When La2RuGaSb (P4/mmm, tetragonal) is calculated with r2SCAN+rVV10, the formation energy is -0.76 eV per atom.
We ran r²SCAN on YScAl2N4 (C2/m, monoclinic) and found that its formation energy is -1.57 eV per atom.
When Ru2ZnAl3 (Cmmm, orthorhombic) is calculated with LDA, the formation energy is -0.51 eV per atom.
When Ge3Si5C8 (P3m1, trigonal) is calculated with PBEsol, the formation energy is -0.02 eV per atom.
We ran r2SCAN+rVV10 on Pb2Sn2Se2STe (Pmmm, orthorhombic) and found that its formation energy is -0.50 eV per atom.
We ran LDA on Ba2SnPbO6 (Fm-3m, cubic) and found that its formation energy is -2.33 eV per atom.
When Cu2TlInSe4 (I-4, tetragonal) is calculated with MS0 (remark: doubtful: it includes the strain energy of another functional's geometry), the formation energy is -0.32 eV per atom.
We ran r2SCAN+D3(BJ) on TiReS3Se (P3m1, trigonal) and found that its formation energy is -0.89 eV per atom.